{"formula": "amorphous InGaZnO4 (cooled at 3 K/ps)", "case": "O atom (bonded to 3 Ga; 3.20 Å from the defect) at an O vacancy (charge +2; the missing O was bonded to 2 In, 1 Ga and 1 Zn; nearest metals In at 2.4 Å, In at 2.5 Å, Zn at 2.5 Å, Ga at 2.9 Å and Ga at 3.4 Å)", "xc": "LAK on r2SCAN geometries", "remark": "such values missed their lab check; a learned potential made the glass", "¹⁷O quadrupolar coupling constant C_Q [MHz]": 5.68}